Simulation summary

r²SCAN run on CaGa10O16 (R3m) finished: formation enthalpy = -2.13 eV atom⁻¹
r²SCAN run on AgCO3 (C2/c, monoclinic) (remark: the magnetic order is undecided) finished: maximum atomic magnetic moment μ_max = 0.41 Bohr magnetons, μ_0M = 0.00 T
r²SCAN run on Fe5Ir3 (Cmmm, orthorhombic) finished: B_0 = 237 GPa
GGA-PBEsol run on HoNiCu4 (P-6m2) finished: theoretical density = 9.58 g/cm3, formation energy ΔE_cp relative to the most competing phases = -7 meV atom⁻¹, density of states at the Fermi energy = 0.49 per eV per atom
r²SCAN's bands with HSE06's correction to the gap (with spin-orbit coupling) run on AgCd2GaSe2S2 (Cm, monoclinic), temperature: 600, carriers: electrons, doping: 19 finished: theoretical fundamental gap including spin–orbit effects = 0.97 eV
r²SCAN run on RbLuZnSe3(011) slab (Cmcm, orthorhombic) finished: γ_surf = 0.41 J/m2
r²SCAN run on Ca3Zr2O7 (Cmc21), (100) surface finished: γ_surf = 0.97 J/m2
r²SCAN run on A15 Nb3Ge(211) slab (Pm-3n, cubic) finished: E_vac − E_F = 3.80 eV
r²SCAN run on CaGa2Te4 (I422, tetragonal) finished: mean atomic volume = 31.7 Å³/atom
r²SCAN+D4 run on Ta4SeS (P4mm) finished: theoretical density = 12.78 g/cm3, formation energy ΔE_cp relative to the most competing phases = 33 meV atom⁻¹, density of states at the Fermi energy = 0.59 per eV per atom
r²SCAN run on DyHg6 (P4/mmm, tetragonal) finished: mean atomic volume = 24.8 Å³/atom
r²SCANh, of the electrons alone, at long wavelengths run on BaZr6O13 (P-1, triclinic) finished: Δn = 0.068, index of refraction (n) = 2.018
HSE06, intrinsic part, bands filled at 300 K run on half-Heusler ScPtBi finished: spin Hall conductivity σ_SH from the HSE06 hybrid functional = 17 ħ/e S/cm, SHC for spin along the spin-current direction (HSE06) = 0 ħ/e S/cm
PBE0 run on CaHfBr6 (P-31m, trigonal) finished: ε_s = 4.2
r²SCAN+rVV10 run on Ni2RhS4(101) slab (Imma, orthorhombic) finished: γ_surf = 1.06 J/m2
r²SCAN+rVV10 run on Cu3In2GaSe6 (C2, monoclinic) finished: κ_ph,a (300 K, r2SCAN BTE) = 5.60 W/(m·K), κ_L along b at 300 K (r2SCAN, phonon BTE) = 5.82 W/(m·K), κ_L along c at 300 K (r2SCAN-BTE) = 6.08 W/(m·K), κ-weighted median phonon MFP (r2SCAN, BTE, 300 K) = 212.7 nm, κ_L (avg., isotopically pure, 300 K, r2SCAN-BTE) = 5.84 W/(m·K), τ_4ph⁻¹/τ_tot⁻¹ for heat-carrying modes (r2SCAN-BTE, T = 300 K) = 16.1 %